reaction AlH3(N(CH3)3)* → AlH3* + N(CH3)3* on Mo(110) precovered with 3.6 N(CH3)2 per nm², supercell area of 1.12 nm²; harmonic transition-state theory on optB88-vdW//rev-vdW-DF2 (remark: the same calculation in rev-vdW-DF2 missed its lab check on clean surfaces' barriers; the layer rearranges into a higher form than its reference, and a lower one may exist; no saddle, and the path may rise further; may be too fast, as any rise to the separated fragments isn't counted); log10 of the reactive sticking coefficient at 300 °C, neglecting site blocking by the layer: 0.0
CH3CH2I(ads) → C2H5(ads) + I(ads) on Ir(111) at a CH2CHCH2 precoverage of 2.9 nm⁻², supercell area of 1.03 nm²; harmonic transition-state theory on rev-vdW-DF2 (remark: this method missed its lab check on clean surfaces' barriers; the program warned about an electronic state; the layer rearranges into a higher form than its reference, and a lower one may exist; any barrier to entering the layer is left out); log10 of the reactive sticking coefficient at 300 °C, neglecting site blocking by the layer: -0.9
reaction Ru(hfac)2(CO)2* → Ru(hfac)2(CO)* + CO* on Ru(0001) precovered with 0.6 hfac per nm², 1.59 nm² cell, hfac: hexafluoroacetylacetonate; harmonic transition-state theory on RPBE//rev-vdW-DF2 (remark: any barrier to entering the layer is left out; may be too fast, as any rise to the separated fragments isn't counted); log10 of the reactive sticking coefficient at 300 °C, neglecting site blocking by the layer: -22.5
dissociation of adsorbed NH3 into adsorbed NH2 and H on Cl-precovered Rh(211) (5.6 Cl atoms per nm²), supercell area of 1.07 nm²; harmonic transition-state theory on RPBE//rev-vdW-DF2 (remark: the barrier may be too high, as the path starts above the reactants' lowest state; the layer rearranges into a higher form than its reference, and a lower one may exist; any barrier to entering the layer is left out); log10 of the reactive sticking coefficient at 300 °C, neglecting site blocking by the layer: -11.5